First-principles data

C54 Al2Ru, (100) in-plane biaxial strain of +1%, no out-of-plane cell relaxation | PBEsol (remark: doubtful: the gap is so narrow that the bands may be crossed or inverted) | computed lowest direct bandgap 1.186 eV